## AgCuHgGeTe4 (105) (I-4, tetragonal)
r2SCAN+rVV10 results
specific surface energy: 0.49 J/m2

## Ba2BiSb2 (Immm, orthorhombic)
r2SCAN+rVV10 results
incompressibility: 40 GPa

## Ag8MgAs7Se16 (P-1, triclinic)
r2SCANh results
calculated bandgap: 0.00 eV

## La2MoO6 (I4_1/acd, tetragonal)
r2SCAN+rVV10 results
magnetic moment: 0.00 Bohr magnetons per atom